[r²SCAN+rVV10] KNbOBr2Cl2 [C2]: occupation n_3p per K atom = 6.0, mean energy of the filled potassium 3p states measured from the valence band edge = -11.75 eV, occupation n_4d per Nb atom = 2.9, mean energy of the filled niobium 4d states measured from the valence band edge = -3.23 eV, occupation n_2p per O atom = 4.7, mean energy of the filled oxygen 2p states measured from the valence band edge = -3.19 eV
[DFT-r2SCAN] ScNiCu [Cmcm]: occupation n_3d per Sc atom = 1.9, EF-referenced center of mass of the occupied Sc 3d partial DOS = -2.12 eV, occupation n_3d per Ni atom = 8.9, EF-referenced center of mass of the occupied Ni 3d partial DOS = -1.92 eV, occupation n_3d per Cu atom = 9.7, EF-referenced center of mass of the occupied Cu 3d partial DOS = -3.22 eV
[r²SCAN+rVV10] RuIBr2 [No. 38]: occupation n_4d per Ru atom = 6.9, EF-referenced center of mass of the occupied Ru 4d partial DOS = -2.43 eV, occupation n_5p per I atom = 5.0, EF-referenced center of mass of the occupied I 5p partial DOS = -2.83 eV, occupation n_4p per Br atom = 5.2, EF-referenced center of mass of the occupied Br 4p partial DOS = -3.26 eV
[DFT-r2SCAN] InNiNd [No. 189]: occupation n_5d per Nd atom = 2.3, EF-referenced center of mass of the occupied Nd 5d partial DOS = -2.02 eV, occupation n_3d per Ni atom = 8.9, EF-referenced center of mass of the occupied Ni 3d partial DOS = -1.59 eV, occupation n_5s per In atom = 1.2, EF-referenced center of mass of the occupied In 5s partial DOS = -5.74 eV
[r²SCAN+rVV10] C10H6CrO5 [No. 2]: occupation n_2p per O atom = 4.5, mean energy of the filled oxygen 2p states measured from the valence band edge = -5.54 eV
[DFT-r2SCAN] CrGdOS2 [No. 12]: occupation n_2p per O atom = 4.9, mean energy of the filled oxygen 2p states measured from the valence band edge = -4.15 eV, occupation n_3p per S atom = 4.7, mean energy of the filled sulfur 3p states measured from the valence band edge = -3.21 eV
[r²SCAN+rVV10] ScY3Sb4 [No. 13]: occupation n_4d per Y atom = 2.0, occupation n_3d per Sc atom = 1.7, EF-referenced center of mass of the occupied Sc 3d partial DOS = -2.04 eV, occupation n_5s per Sb atom = 1.5, EF-referenced center of mass of the occupied Sb 5s partial DOS = -9.17 eV, occupation n_5p per Sb atom = 3.9
[DFT-r2SCAN] Ni3La2Si2 [No. 14]: occupation n_3p per Si atom = 3.1, EF-referenced center of mass of the occupied Si 3p partial DOS = -3.04 eV
[DFT-r2SCAN] Ti2Zn2BaO7 [No. 44]: occupation n_2p per O atom = 5.1, mean energy of the filled oxygen 2p states measured from the valence band edge = -2.66 eV
[DFT-r2SCAN] Al2Au5Cu2 [No. 1]: occupation n_3d per Cu atom = 9.8, EF-referenced center of mass of the occupied Cu 3d partial DOS = -2.73 eV, occupation n_5d per Au atom = 9.7, EF-referenced center of mass of the occupied Au 5d partial DOS = -5.20 eV, occupation n_3p per Al atom = 2.5, EF-referenced center of mass of the occupied Al 3p partial DOS = -4.59 eV
[DFT-r2SCAN] AuPt3Y4 [No. 25]: occupation n_4d per Y atom = 2.0, EF-referenced center of mass of the occupied Y 4d partial DOS = -2.60 eV, occupation n_5d per Pt atom = 9.0, EF-referenced center of mass of the occupied Pt 5d partial DOS = -3.35 eV, occupation n_5d per Au atom = 9.6, EF-referenced center of mass of the occupied Au 5d partial DOS = -5.37 eV
[DFT-r2SCAN] Ag8Mg3Sr3 [No. 71]: occupation n_4d per Ag atom = 9.9, EF-referenced center of mass of the occupied Ag 4d partial DOS = -5.00 eV
[DFT-r2SCAN] Hf4Cu2AsP [Pm]: occupation n_4p per As atom = 3.8, EF-referenced center of mass of the occupied As 4p partial DOS = -4.51 eV, occupation n_3p per P atom = 3.8, EF-referenced center of mass of the occupied P 3p partial DOS = -4.65 eV
[r²SCAN+U+rVV10] Fe2RbBr6 [No. 5]: occupation n_4p per Rb atom = 6.0, mean energy of the filled rubidium 4p states measured from the valence band edge = -9.84 eV, occupation n_3d per Fe atom = 6.1, mean energy of the filled iron 3d states measured from the valence band edge = -4.73 eV, occupation n_4p per Br atom = 5.5, mean energy of the filled bromine 4p states measured from the valence band edge = -2.02 eV
[DFT-r2SCAN] TlYb3N [No. 221]: occupation n_6p per Tl atom = 2.2, EF-referenced center of mass of the occupied Tl 6p partial DOS = -1.11 eV, occupation n_2p per N atom = 4.1, EF-referenced center of mass of the occupied N 2p partial DOS = -2.96 eV
[r²SCAN+U] PuCrZnO6 [No. 163]: occupation n_5f per Pu atom = 4.7, mean energy of the filled plutonium 5f states measured from the valence band edge = -2.69 eV, occupation n_2p per O atom = 4.7, mean energy of the filled oxygen 2p states measured from the valence band edge = -3.38 eV